Calculated properties

When a P_i center in wurtzite BeO is calculated with HSE (remark: this charge state isn't settled), the minimum P–O interatomic distance in charge state +5 is 1.54 Å, the minimum P–O interatomic distance in charge state +1 is 1.66 Å, the minimum P–O interatomic distance in charge state 0 is 1.59 Å and the minimum P–O interatomic distance in charge state -1 is 1.62 Å.
We ran HSE on a P_Zn center in zinc oxide ZnO (remark: this charge state isn't settled) and found that its minimum P–O interatomic distance in charge state +3 is 1.56 Å and its Δr(P) from the lattice site, q = +3 is 0.01 Å.
We ran r²SCAN on interstitial P in cubic Y2O3 in Ia-3 and found that its minimum P–O interatomic distance in charge state +5 is 1.54 Å, its minimum P–O interatomic distance in charge state +3 is 1.61 Å, its minimum P–O interatomic distance in charge state +1 is 1.66 Å, its minimum P–O interatomic distance in charge state -1 is 1.69 Å and its minimum P–Y interatomic distance in charge state -3 is 2.47 Å.
When a P_i center in bixbyite In2O3 in Ia-3 is calculated with r²SCAN, the minimum P–O interatomic distance in charge state +5 is 1.54 Å and the minimum P–O interatomic distance in charge state +3 is 1.61 Å.
When a P_Dy center in C-type Dy2O3 (at the 8a Wyckoff position with 6 O nearest neighbours, average distance 2.28 Å) is calculated with DD-RSH-CAM, the minimum P–O interatomic distance in charge state +2 is 1.52 Å, the Δr(P) from the lattice site, q = +2 is 0.70 Å, the minimum P–O interatomic distance in charge state 0 is 1.63 Å and the Δr(P) from the lattice site, q = 0 is 0.58 Å.
When a P_O center in ceria (CeO2) is calculated with HSE (remark: this charge state isn't settled), the minimum P–O interatomic distance in charge state +7 is 1.53 Å, the Δr(P) from the lattice site, q = +7 is 1.61 Å, the minimum P–O interatomic distance in charge state +5 is 1.59 Å, the Δr(P) from the lattice site, q = +5 is 0.45 Å, the minimum P–Ce interatomic distance in charge state -1 is 2.56 Å and the Δr(P) from the lattice site, q = -1 is 0.00 Å.
We ran r²SCAN on a P_Ti center in anatase (TiO2) and found that its minimum P–O interatomic distance in charge state +1 is 1.70 Å and its Δr(P) from the lattice site, q = +1 is 0.00 Å.
We ran DD-RSH-CAM on a P_O center in corundum-type Ga2O3 and found that its minimum P–O interatomic distance in charge state +7 is 1.51 Å, its Δr(P) from the lattice site, q = +7 is 2.27 Å, its minimum P–O interatomic distance in charge state +5 is 1.52 Å, its Δr(P) from the lattice site, q = +5 is 1.42 Å, its minimum P–O interatomic distance in charge state +4 is 1.58 Å and its Δr(P) from the lattice site, q = +4 is 1.41 Å.
When a P_i center in hafnium zirconium oxide HfZrO4 in P21 (alloy with ordered site occupancies) is calculated with r²SCAN, the minimum P–O interatomic distance in charge state +5 is 1.69 Å, the minimum P–O interatomic distance in charge state +3 is 1.57 Å, the minimum P–O interatomic distance in charge state +1 is 1.67 Å and the minimum P–O interatomic distance in charge state -1 is 1.69 Å.
When a P_O center in α-Al2O3 is calculated with DD-RSH-CAM, the minimum P–O interatomic distance in charge state +7 is 1.50 Å, the Δr(P) from the lattice site, q = +7 is 2.18 Å, the minimum P–O interatomic distance in charge state +5 is 1.51 Å, the Δr(P) from the lattice site, q = +5 is 1.33 Å, the minimum P–O interatomic distance in charge state +4 is 1.58 Å and the Δr(P) from the lattice site, q = +4 is 1.31 Å.
We ran r²SCAN on P on Ta's site in B-Ta2O5 in C2/c (remark: this charge state isn't settled) and found that its minimum P–O interatomic distance in charge state +2 is 1.51 Å, its Δr(P) from the lattice site, q = +2 is 0.64 Å, its minimum P–O interatomic distance in charge state +1 is 1.50 Å and its Δr(P) from the lattice site, q = +1 is 1.62 Å.
We ran DD-RSH-CAM on a P_i center in alpha-quartz SiO2 (remark: this charge state isn't settled) and found that its minimum P–O interatomic distance in charge state +3 is 1.50 Å, its minimum P–O interatomic distance in charge state +2 is 1.55 Å, its minimum P–O interatomic distance in charge state +1 is 1.56 Å, its minimum P–O interatomic distance in charge state 0 is 1.62 Å, its minimum P–O interatomic distance in charge state -1 is 1.62 Å and its minimum P–Si interatomic distance in charge state -3 is 2.29 Å.
We ran HSE on a P_i center in baddeleyite-type HfO2 and found that its minimum P–O interatomic distance in charge state +5 is 1.62 Å, its minimum P–O interatomic distance in charge state +3 is 1.58 Å, its minimum P–O interatomic distance in charge state +1 is 1.71 Å, its minimum P–O interatomic distance in charge state -1 is 1.76 Å and its minimum P–Hf interatomic distance in charge state -3 is 2.46 Å.
We ran HSE on a P_i center in bixbyite Sc2O3 and found that its minimum P–O interatomic distance in charge state +5 is 1.53 Å, its minimum P–O interatomic distance in charge state +3 is 1.61 Å, its minimum P–O interatomic distance in charge state +1 is 1.71 Å and its minimum P–O interatomic distance in charge state -1 is 1.66 Å.
We ran r²SCAN on interstitial P in ferroelectric LiNbO3 in R3c (remark: this charge state isn't settled) and found that its minimum P–O interatomic distance in charge state +5 is 1.53 Å, its minimum P–O interatomic distance in charge state +3 is 1.56 Å, its minimum P–O interatomic distance in charge state +2 is 1.56 Å and its minimum P–O interatomic distance in charge state -1 is 1.83 Å.
We ran HSE on P on Zr's site in Pb2ZrTiO6 in R3m (remark: this charge state isn't settled) and found that its minimum P–O interatomic distance in charge state +1 is 1.54 Å, its Δr(P) from the lattice site, q = +1 is 0.59 Å, its minimum P–O interatomic distance in charge state 0 is 1.53 Å, its Δr(P) from the lattice site, q = 0 is 0.59 Å, its minimum P–O interatomic distance in charge state -1 is 1.62 Å and its Δr(P) from the lattice site, q = -1 is 0.46 Å.
When P on Ge's site in alpha-quartz GeO2 in P3121 is calculated with HSE, the minimum P–O interatomic distance in charge state +1 is 1.53 Å and the Δr(P) from the lattice site, q = +1 is 0.09 Å.
We ran HSE on a P_Cu center in cuprite Cu2O and found that its minimum P–O interatomic distance in charge state +1 is 1.59 Å, its Δr(P) from the lattice site, q = +1 is 0.83 Å, its minimum P–O interatomic distance in charge state -1 is 1.55 Å, its Δr(P) from the lattice site, q = -1 is 0.93 Å, its minimum P–O interatomic distance in charge state -2 is 1.58 Å and its Δr(P) from the lattice site, q = -2 is 1.03 Å.
We ran DD-RSH-CAM on a P_O center in zircon-type HfSiO4 and found that its minimum P–O interatomic distance in charge state +5 is 1.53 Å, its Δr(P) from the lattice site, q = +5 is 1.41 Å, its minimum P–O interatomic distance in charge state +1 is 1.73 Å, its Δr(P) from the lattice site, q = +1 is 0.71 Å, its minimum P–Si interatomic distance in charge state 0 is 2.05 Å and its Δr(P) from the lattice site, q = 0 is 0.13 Å.
We ran DD-RSH-CAM on a P_Y center in rhombohedral YOF in R-3m and found that its minimum P–O interatomic distance in charge state +2 is 1.52 Å, its Δr(P) from the lattice site, q = +2 is 0.93 Å, its minimum P–O interatomic distance in charge state 0 is 1.61 Å and its Δr(P) from the lattice site, q = 0 is 0.63 Å.
When P on In's site in ZnInGaO4 in R3m is calculated with r²SCAN, the minimum P–O interatomic distance in charge state +2 is 1.78 Å and the Δr(P) from the lattice site, q = +2 is 0.02 Å.
When P on Y's site in YAG (Y3Al5O12) in Ia-3d is calculated with r²SCAN, the minimum P–O interatomic distance in charge state +2 is 1.53 Å, the Δr(P) from the lattice site, q = +2 is 1.08 Å, the minimum P–O interatomic distance in charge state 0 is 1.69 Å and the Δr(P) from the lattice site, q = 0 is 0.80 Å.
We ran HSE on a P_i center in tetragonal rutile SnO2 and found that its minimum P–O interatomic distance in charge state +5 is 1.52 Å and its minimum P–O interatomic distance in charge state +3 is 1.58 Å.
We ran r²SCAN on a P_Zr center in zirconium oxide ZrO2 in Pca21 and found that its minimum P–O interatomic distance in charge state +1 is 1.54 Å, its Δr(P) from the lattice site, q = +1 is 0.77 Å, its minimum P–O interatomic distance in charge state -1 is 1.64 Å and its Δr(P) from the lattice site, q = -1 is 0.59 Å.
When a P_Sn center in α-SnO in P4/nmm is calculated with DD-RSH-CAM, the minimum P–O interatomic distance in charge state +1 is 1.61 Å and the Δr(P) from the lattice site, q = +1 is 0.62 Å.
We ran r²SCAN on a P_O center in magnesium oxide MgO and found that its minimum P–O interatomic distance in charge state +5 is 1.58 Å, its Δr(P) from the lattice site, q = +5 is 1.63 Å, its minimum P–O interatomic distance in charge state +3 is 1.69 Å and its Δr(P) from the lattice site, q = +3 is 1.53 Å.